Computed values

crystal; case; method; remark; result
pristine Ru(0001); "reaction C3H8ClSi* + H2 → SiMe3Cl + H* at a full inhibitor layer of chlorotrimethylsilane (bound by SiMe3Cl → SiC3H8Cl* + ½ H2; 1.9 per nm²), 1.57 nm² cell"; RPBE//r²SCAN+rVV10; "r2SCAN+rVV10 missed its lab check on layers' densities and losses; a barrierless path may exist; a higher saddle may lie on the way; some of the layer's molecules broke further as it was packed; the reference surface relaxed to a lower form; the surface rearranged as it relaxed"; apparent activation energy relative to the separated reactants 0.28 eV
amorphous Al2O3 with 7.2 OH per nm²; "reaction O-[C3H9Si]* + HfCl4 → O-HfCl3* + [C3H9Si]Cl at a full inhibitor layer of (dimethylamino)trimethylsilane (bound by SiMe3(NMe2) + H* → SiC3H9* + C2H7N; 2.7 per nm²), less one molecule per cell,, 1.11 nm² cell"; ωB97M-V//r²SCAN+rVV10; "not checked against measurements; one patch of a glass that a learned potential made; the slab has a lower form"; "apparent activation energy relative to the separated reactants -0.30 eV; activation barrier relative to the adsorbed state 1.67 eV; ΔE_rxn (separated reactants → adsorbed products) -1.71 eV; net reaction energy with reactants and products at infinite separation -0.77 eV"
a-SiO2 with a surface OH coverage of 4.1 per nm²; "reaction O-[C5H15N2Si]* + Hf(NMe2)4 → O-Hf(NMe2)3* + [C5H15N2Si]NMe2 (Hf(NMe2)4 = tetrakis(dimethylamido)hafnium) at a full inhibitor layer of tris(dimethylamino)(methyl)silane (bound by SiMe(NMe2)3 + H* → SiC5H15N2* + C2H7N; 1.4 per nm²), 1.45 nm² cell"; optB88-vdW//r²SCAN+rVV10; "not checked against measurements; from a constrained structure, not a true saddle; one patch of a glass that a learned potential made; the slab has a lower form; the true top may be higher"; "apparent activation energy relative to the separated reactants 0.42 eV; activation barrier relative to the adsorbed state 1.65 eV"
bare W(110); "reaction Hf(NMe2)4 → Hf(NMe2)3* + NMe2* (Hf(NMe2)4 = tetrakis(dimethylamido)hafnium) at a full inhibitor layer of diethyl sulfide (bound by Et2S → C2H5S* + C2H5*; 2.7 per nm²), 1.48 nm² cell"; rev-vdW-DF2//r²SCAN+rVV10; "not checked against measurements; the inhibitors move aside, over an unknown barrier"; "apparent activation energy relative to the separated reactants 1.95 eV; activation barrier relative to the adsorbed state 2.58 eV; ΔE‡ shift of the TS level by the inhibitor (inhibited − uninhibited, best site on each) 4.95 eV; ΔE_rxn (separated reactants → adsorbed products) 1.34 eV"
phosphosilicate glass with one P to eight Si (modelled as Si32P4O74); reaction P-O + NH3 → P-NH2 + H-O of one molecule with one P-O bond, at one 1.58 Å bond picked for a low transition state, with the attacked P bonded to 4 O, and the leaving O to 2 P at an angle of 132° to the bond; r²SCAN on r²SCAN+rVV10 geometries; "barely checked against measurements; the glass is a bond-switching model; probably about 0.2 eV too low, to judge by coupled cluster on molecules"; energy of the activated complex relative to the free gas and the bare glass 1.54 eV
borophosphosilicate glass with three B and two P to 14 Si (modelled as Si28B6P4O75); reaction P-O + HF → P-F + H-O of one molecule with one P-O bond, mean over 3 typical bonds; r²SCAN+rVV10; "barely checked against measurements; the glass is a bond-switching model; probably about 0.2 eV too low, to judge by coupled cluster on molecules; the H passes by way of another atom; at some sites a higher saddle may lie on the way"; "energy of the activated complex relative to the free gas and the bare glass 0.83 eV; activation barrier ΔE‡ referenced to the molecule's most stable precursor state at the bond 1.44 eV"
TiN(100) (clean surface); "reaction RuO4 → RuO3* + O* at a full inhibitor layer of acetylacetone (enol) (bound by Hacac → C5H7O2* + ½ H2; 3.4 per nm²), less one molecule per cell,, 1.78 nm² cell"; optB88-vdW//r²SCAN+rVV10; "not checked against measurements; from a constrained structure, not a true saddle; its electronic state is in doubt; other bonds change too"; "apparent activation energy relative to the separated reactants -6.01 eV; ΔE‡ shift of the TS level by the inhibitor (inhibited − uninhibited, best site on each) 0.06 eV"
non-crystalline HfO2; reaction Hf-O + CH3OH → Hf-OCH3 + H-O of one molecule with one Hf-O bond, at one 2.17 Å bond picked as typical, with the attacked Hf bonded to 7 O, and the leaving O to 4 Hf at angles of 101°, 106° and 130° to the bond; PBE0-D3(BJ) on r²SCAN+rVV10 geometries; "barely checked against measurements; a learned potential made the glass; probably about 0.2 eV too low, to judge by coupled cluster on molecules; the search is unsure in glasses with a metal; the attacked bond doesn't fully break; a higher saddle may lie on the way"; energy of the activated complex relative to the free gas and the bare glass 3.25 eV
amorphous SiOₓ with x = 1.5 (modelled as Si44O66); reaction Si-Si + H2O → Si-OH + H-Si of one molecule with one Si-Si bond, at one 2.41 Å bond picked for a low transition state, with the attacked Si bonded to 2 O and 2 Si, and the leaving Si to 4 Si at angles of 97°, 118° and 121° to the bond; rev-vdW-DF2 on r²SCAN+rVV10 geometries; "barely checked against measurements; the glass is a bond-switching model; probably about 0.2 eV too low, to judge by coupled cluster on molecules"; "energy of the activated complex relative to the free gas and the bare glass 1.21 eV; activation barrier ΔE‡ referenced to the molecule's most stable precursor state at the bond 1.15 eV"
pristine Mo(110); "reaction MoCl5 → MoCl4* + Cl* at a full inhibitor layer of (dimethylamino)trimethylsilane (bound by SiMe3(NMe2) → SiC5H14N* + ½ H2; 2.0 per nm²), 1.54 nm² cell"; optB88-vdW//r²SCAN+rVV10; "not checked against measurements; from a constrained structure, not a true saddle; the inhibitors move aside, over an unknown barrier"; apparent activation energy relative to the separated reactants -5.71 eV
porous low-k organosilicate glass (SiCOH) with two methyl groups per three Si atoms (simulated as Si27C18O45H54); reaction Si-O + HF → Si-F + H-O of one molecule with one Si-O bond, at one 1.62 Å bond picked as typical, with the attacked Si bonded to 3 O and 1 C, and the leaving O to 2 Si at an angle of 141° to the bond; r²SCAN on r²SCAN+rVV10 geometries; "barely checked against measurements; the glass is a bond-switching model; probably about 0.2 eV too low, to judge by coupled cluster on molecules"; "energy of the activated complex relative to the free gas and the bare glass 1.02 eV; activation barrier ΔE‡ referenced to the molecule's most stable precursor state at the bond 1.37 eV"
hydroxylated m-ZrO2(-111) with 4.5 bridging OH/nm²; "reaction Ru(tmm)(CO)3 → Ru(tmm)(CO)2* + CO (Ru(tmm)(CO)3 = tricarbonyl(trimethylenemethane)ruthenium) at a full inhibitor layer of butanethiol (bound by BuSH + OH* → C4H9S* + H2O; 3.0 per nm²), 1.33 nm² cell"; ωB97M-V//r²SCAN+rVV10; "not checked against measurements; an unconfirmed saddle"; "apparent activation energy relative to the separated reactants 0.97 eV; activation barrier relative to the adsorbed state 1.98 eV; ΔE‡ shift of the TS level by the inhibitor (inhibited − uninhibited, best site on each) 0.28 eV"